O vacancy in a stack of orthorhombic Hf0.5Zr0.5O2 between W(001) electrodes with 6.0 more O per nm², 2.1 Å from the electrode's outer plane at interface 1, at a site bonded to 1 W + 2 Zr, 7.5×10¹³ per cm²; DFT (PBEsol) (remark: one site in one model; only its sign was checked against measurements); electron injection barrier shift (positive = EWF increase): -0.14 eV
clean TiN(100), reaction Ru(PhEt)(Et-chd) → Ru(PhEt)* + Et-chd* (Ru(PhEt)(Et-chd) = (1-ethyl-1,4-cyclohexadiene)(ethylbenzene)ruthenium) at a full inhibitor layer of bis(dimethylamino)dimethylsilane (bound by SiMe2(NMe2)2 → SiC4H12N* + C2H6N*; 1.1 per nm²), 1.78 nm² cell, gas at 10 Pa; transition-state theory on r2SCAN+rVV10 (remark: not checked against measurements; a spectator ligand has slipped on or left its metal; a structure isn't fully relaxed; from a constrained structure, not a true saddle; with estimated vibrations); decadic logarithm of the reverse reaction rate constant, k in s⁻¹, at 250 °C: -11.1; log10 of the fraction of impinging molecules that react at 250 °C: -24.2
single Ru adatom on the Cu(100) surface whose outermost layer is one-quarter Zn; r2SCAN+rVV10 (remark: the added element's arrangement is assumed); minimum adatom–Cu distance in the ground-state adsorption geometry: 2.44 Å; adatom z coordinate at its ground-state site, with the clean surface's topmost atom at z = 0: 1.60 Å; Bader charge at the most stable site: -0.09 e; abs(μ_spin) on the adatom (Hirshfeld, lowest site): 2.11 Bohr magnetons
amorphous phase of In-Ga-Zn-O with 2:1:1 cation stoichiometry, In atom (bonded to 5 O at 2.13 to 2.31 Å), defect-free, quenched sample 5; r2SCAN meta-GGA (remark: such values missed their lab check, which had only other elements; a learned potential made the glass); ¹¹⁵In quadrupolar coupling constant C_Q: 100 MHz; asymmetry ηQ of the quadrupole coupling tensor: 0.84
reactant complex (RC) of the silylation IrCl3(g) + Si2H6(g) → Ir(SiH3)Cl2(g) + SiH3Cl(g), triplet; ωB97X-D3(BJ); distance between the Si and Cl atoms that become bonded in the reaction: 3.35 Å; MBO of the Si–Cl bond that forms in the reaction: 0.06
the gas-phase dissociative ionization e⁻ + CClBr3 → CClBr2⁺ + Br + 2 e⁻; PBE0-D3(BJ)//ωB97X-D3(BJ); minimum energy thermochemically required for the reaction at 0 K: 10.05 eV
isolated H⁰–Br⁰ atom pair, lowest electronic state found, classical scattering by the repulsive part of the potential, by centre-of-mass energy; scalar-relativistic r2SCAN (remark: not checked against measurements); diffusion cross-section Q⁽¹⁾ at E = 100 eV: 0.920 Å²; diffusion cross-section Q⁽¹⁾ at E = 300 eV: 0.404 Å²; diffusion cross-section Q⁽¹⁾ at E = 1000 eV: 0.141 Å²; diffusion cross-section Q⁽¹⁾ at E = 3000 eV: 0.0450 Å²
Ru(0001), with a quarter layer of O in hcp hollows (2×2), C atom (bonded to 2 H, O and C) of intact adsorbed EtOH, coverage 0.99 per nm²; r2SCAN ΔSCF on r2SCAN+rVV10 geometries (remark: not checked against measurements); core-level C 1s binding-energy shift (relative to C bonded to 2 H, O and C in gaseous EtOH, after adding the adsorbate-free surface's work function): -0.70 eV; initial-state part of the C 1s shift (relative to C bonded to 2 H, O and C in gaseous EtOH, after adding the adsorbate-free surface's work function): 1.47 eV; final-state (screening) part of the C 1s shift (relative to C bonded to 2 H, O and C in gaseous EtOH, after adding the adsorbate-free surface's work function): -2.17 eV